Computed values

According to HSE06, an O vacancy with added H and F near the interface of HfO2/SiO2 on Si0.75Ge0.25(001) strained to Si (distance to interface 1: 0.1 Å, in the a-SiO2 that adjoins the (001)-oriented top surface of Si0.75Ge0.25 there) (remark: one site in one model) has a net magnetic moment (spin only) in charge state 0 of 0.00 Bohr magnetons.
At the r2SCAN+rVV10 level, ZnO (wurtzite), Cd content 25% of cation sites ((0001)-oriented film at 0% biaxial strain, single Zn36Cd12O48 special quasirandom structure, lowest unconstrained polarization-switching path found for 48 formula units) shows a volume per cation site (TS) of 25.69 Å^3, a transition-state c/a ratio of 1.622 and a theoretical E_gap (at the transition state) of 0.76 eV.
At the LDA level, ZnO (wurtzite), Ca content 25% of cation sites ((0001) film, +2% biaxial strain, one Zn36Ca12O48 SQS, single-domain) (remark: the same calculation in r2SCAN+rVV10 missed its lab check) shows an effective d33 of a film clamped by its substrate, along the film normal of 15.11 pm/V.
According to HSE06 on r2SCAN+rVV10 geometries, m-phase ZrO2 (P21/c), uncompensated V_O site fraction 3.12% (lattice-matched to the (001) plane of the polar phase at 0% biaxial strain, in its own lowest-energy orientation, Zr32O62 supercell) (remark: not checked against measurements) has a ΔE relative to the polar Pca2_1 film of -46.9 meV per formula unit.
According to LDA on PBEsol geometries, randomly placed Ge atoms on Ir sites in Ir (Fm-3m) (5.8 per 100 lattice sites) has a N(EF) of 0.89 states/(eV atom).
According to r2SCAN+rVV10, the band of the O-H stretch of weakly hydrogen-bonded OH bonded to Si (the higher in wavenumber of 2 such; 2 modes per cell) at the reacting site before the step Hf-O-H* + HfCl4 → Hf-O-HfCl3* + HCl (earlier: HfCl4 binds at O-H and loses Cl as HCl, then H2O replaces the grafted group's Cl with OH, releasing HCl (three times)) on α-cristobalite SiO2(101) with 4.9 single silanols per nm² (1.6 nm² cell) (remark: such values missed their lab check in r2SCAN+rVV10) has a harmonic vibrational frequency of the band's lowest mode of 3747 cm^-1, a highest harmonic frequency in the band of 3777 cm^-1, a ν̃_harm (E ⊥ surface) of 3750 cm^-1 and a harmonic wavenumber ν̃ probed by an in-plane electric field of 3763 cm^-1.
At the rev-vdW-DF2 level, the band of the bend of OH bonded to In and Zn (the lower in wavenumber of 2 such; one mode per cell) at the reacting site before the step O-H* + O-SiH2(NEt2)* → (O)2SiH2* + HNEt2 (earlier: SiH2(NEt2)2 binds at O-H and loses NEt2 as HNEt2) on amorphous InGaZnO4 with 6.9 OH per nm² (1.2 nm² cell) (remark: not checked against measurements; one small patch, and a learned potential made the glass; less sure, as it couples to atoms that were held) shows an IR band intensity per simulation cell (electric field along the surface normal) of 11 km/mol.
According to r²SCAN, an interstitial Ti atom in Si-rich hydrogenated amorphous silicon nitride (a-SiN:H) containing 13 at.% H (q = +3, average of the lowest-energy sites of the cells) (remark: this method missed its lab check; the glass is a bond-switching model; the guest binds to a flaw of the glass in some cells) has a shortest Ti–X distance (X = any atom) of 1.94 angstrom.
According to HSE06, a near-interface Si dangling bond with two O and one Si back-bonds at SiO2 on Si(001) (model 2) (0.9 Å into the amorphous SiO2 from interface 1, total charge +1, reaction: Si-H → H in one of that atom's back bonds) (remark: one path at one site in one model; the bonds that change differ from those named; more than one step, with one saddle converged; this method missed its lab check) has a saddle-point energy relative to the isolated neutral passivated site and a hole at the top of the Si valence band of 2.47 eV.
According to r2SCAN+rVV10, the etch step H2O2(g) → H2O (near the surface, with no covalent bond to it) + O (on the site's neighbour Si and a further Si), with the surface's Si-Si and As-Si parted (the first reaction of H2O2 near the Si-Si back bond of (*Si)2(*SiH)SiH; doped with As; As in place of a subsurface Si, two bonds from the site) on Si(100)-(2×1), with one H on each dimer atom (1.18 nm² cell) (remark: a state is metallic, and so sensitive to the k-mesh; its k-points omit Γ, so the gap may be too wide) has a theoretical Eg of the thin slab before reaction, surface states included of 0.00 eV and a theoretical thin-slab energy gap at the reaction saddle point, taking surface states into account of 0.01 eV.
At the DD-RSH-CAM level, interstitial Mg in Al8SbAs7 (F-43m) (an ordered alloy) (remark: a lower state may be missing; the guest may have taken a host atom's site; this method missed its lab check) shows a minimum stable charge state of 0.00 e.
At the RPBE//rev-vdW-DF2 level, the splitting of surface-bound N2H4 into 2 surface-bound NH2 fragments on molybdenum(321) with a pre-existing fluorine coverage of 10.8 atoms per nm² (periodic surface cell of 1.11 square nanometres) shows a reverse activation barrier from the separately adsorbed products of 2.53 eV and a difference in gas-referenced transition-state energy between the covered and clean surfaces (covered − clean) of 1.42 eV.
At the LDA level, polar orthorhombic (Pca21) Hf0.5Zr0.5O2 with Y on 9.38% of the cation sites and V on 9.38% of the cation sites (stress-free, one quasi-random Hf13Zr13Y3V3O64 cell, single domain, axis 1 the long one and 3 along the polarization as counted from fluorite) (remark: not checked against measurements; functionals disagree widely) shows an e33 of -1.58 C m⁻².
At the PBE0-D3(BJ)//ωB97X-D3(BJ) (ωB97X-V for some structures) level, the gas-phase WO(CH3)2F2 + Al(CH3)3 ligand-exchange product complex before dissociation into WO(CH3)3F and Al(CH3)2F (S = 0) (remark: not checked against measurements) shows a ΔH_298 with respect to the isolated reactants of -166.2 kJ/mol.
According to RPBE, Mo at the coherent interface of Ir(111) with Ru(0001) (one solute atom per 0.77 nm², matched at 1:1 surface cells, rotated by 0°, Ru strained by 0.5% and 0.5%) (remark: not checked against measurements; an idealized interface, with no sites tried inside the Ru) has an E_seg at the most favorable segregation site, relative to a substitutional site in bulk Ir (negative if bound) of 0.16 eV.
According to LDA, wurtzite Zn0.67Mg0.33O with Be on 4.17% of the cation sites (stress-free, one quasi-random Zn30Mg16Be2O48 cell) (remark: not checked against measurements) has an a-axis lattice parameter of 3.182 angstrom and a c-axis lattice constant of 5.083 angstrom.
According to r²SCAN, cubic diamond (Fd-3m) with 0.781% substitution of C by As (dopant density 1.4×10²¹ cm⁻³) (periodic neutral impurities, r2SCAN lattice of the undoped host) (remark: not checked against measurements) has a spin–orbit coupling (SOC) contribution to the Fermi level position above the conduction band bottom for rigid-band filling of the pure host to the same electron density of 0.000 eV.
According to rev-vdW-DF2, H2 adsorbate on RuSi(110) in the CsCl structure, terminated by both Ru and Si, carrying 8.2 preadsorbed Cl per nm² (periodic surface cell of 0.97 square nanometres) (remark: the layer rearranges into a higher form than its reference, and a lower one may exist; the layer has a lower arrangement that the search missed; the search may have missed a lower arrangement of the layer) has a shortest H–Ru bond length between adsorbate and surface of 1.78 angstrom and a H–H bond length in the adsorbate of 0.86 angstrom.
According to ωB97M-V//ωB97X-D3(BJ), the gas-phase dissociative ionization e⁻ + GaMe3(py) → GaMe3⁺ + pyridine + 2 e⁻ (py: pyridine) (remark: not checked against measurements) has a thermochemical threshold Eth(0 K) of 9.34 eV.
At the PBE0-D3(BJ)/SMD//B3LYP-D4 level, the aqueous oxidation of the In-As bond of In(OH)2(H2O)-AsH2 (a cluster model of InAs) by Cl2 (3 further explicit waters, etchant at 1 mol/L, multistep oxidation) (remark: this method missed its lab check; no saddle was found, so a constrained structure stands in for it; includes the metal's uptake of water; the metal may hold too few waters) shows a Gibbs energy at 25 °C of the second transition state, where the arsenic–oxygen bond forms, referenced to infinitely separated reactants of -241.8 kJ/mol and a Gibbs free energy of TS3 (In-As bond cleavage) relative to the separated reactants at 25 °C of -240.9 kJ/mol.
At the r²SCAN level, tantalum at the Σ13 (320)[001] symmetric tilt boundary of face-centered cubic Cu (solute at the Cu site with the most free volume, 1 atom per 0.69 nm²) (remark: this method missed its lab check) shows a segregation energy relative to a substitutional site in bulk Cu (negative = favorable segregation) of -0.80 eV.
According to HSE06, a nearest-neighbor N(O)–N(O) pair in ferroelectric orthorhombic HfO2 (-1 charge state, spin-1/2, at O sites with 3 and 4 Hf neighbors at average distances of 2.10 and 2.18 Å respectively, near-C1 symmetry) (remark: this charge is never the stable one; the electron may be partly the host's own) has a total spin-up minus spin-down population of the Hf atoms of -0.01 electrons, a total spin-up minus spin-down population of the N atoms of 0.88 electrons and a total spin-up minus spin-down population of the O atoms of 0.13 electrons.
According to LAK on r2SCAN geometries, an O atom (bonded to 4 In at 2.11 to 2.50 Å) in amorphous multicomponent oxide with In, Ga and Zn cations in a mole ratio of 4:1:1 (pristine, quenched model 6) (remark: such values missed their lab check; a learned potential made the glass) has a ¹⁷O quadrupolar coupling constant C_Q of 1.70 MHz.
At the RPBE on r2SCAN geometries level, the tellurium recoil atom in Sb2Te3 (Bi2Te3-type, 3 Sb nearest neighbours, 140 atoms, 0 K, lattice fixed at r2SCAN+rVV10, PKA launched about 3° off [0001], 53° away from a bonded neighbour, passing 2.3 Å from the Te atom lying 3.8 Å ahead, one run with an 11.9 eV PKA) (remark: not checked against measurements) shows a maximum potential energy along the trajectory relative to the perfect crystal of 8.09 eV.